Computed values

Pr$_{3}$CuSi$_{2}$ (praseodymium copper silicide) [Pnma] (compare: elements) was studied in PBEsol (remark: 4f moments left out), where its maximum atomic moment m$_{max}$ at the PBEsol level equals 0.00 μ_B.
Nd$_{4}$Mg$_{3}$Co$_{2}$ intermetallic [P2/m] (compare: elements) was studied in PBEsol (remark: 4f moments left out), where its maximum atomic moment m$_{max}$ at the PBEsol level equals 0.00 μ_B.